Crystal; Symmetry; System; Method; Result; measured
Sr6Pt2Pd intermetallic; -; (10-10) thin film, slab thickness of about 13 Å, indexed in the ordered cell, Pt atoms nearest the surface replaced with Ni; r²SCAN; theoretical band gap 0.00 eV; -
thallium hexafluorogermanate (110) surface; Fm-3m; slab thickness = 12.0 Å; r²SCAN; surface energy σ 0.14 J m⁻²; -
ordered Si0.5Ge0.5; P1; -; LDA; "theoretical largest gap near EF 0.444 eV; theoretical HOMO-LUMO gap 0.444 eV"; Si0.5Ge0.5 (alloy, amorphous): optical gap = 1.45 eV (film, hydrogenated a-Si,Ge:H, about 50 at.% Ge, glow discharge, Tauc plot)
calcium zinc ruthenium oxide Ca7ZnRu2O12; R32; -; SevenNet-l3i5 (machine-learned potential); bulk modulus 106 GPa; -